Simulation summary

## 1L-MoO3/1L-PtO2
HSE06 with r2SCAN's spin-orbit shift results
calculated band gap of PtO2: 3.429 eV
calculated band gap of MoO3: 3.037 eV

## 1L-Mo0.75W0.25S2/1L-MoTeSe
HSE06 with r2SCAN's spin-orbit shift results
calculated band gap of MoTeSe: 1.592 eV
calculated band gap of Mo0.75W0.25S2: 2.064 eV

## PtSeS on MoSeTe
HSE06 with r2SCAN's spin-orbit shift results
calculated band gap of MoSeTe: 1.592 eV
calculated band gap of PtSeS: 2.111 eV

## 1L-WSe2/1L-ZrSeS
HSE06 with r2SCAN's spin-orbit shift results
calculated band gap of ZrSeS: 1.376 eV
calculated band gap of WSe2: 1.720 eV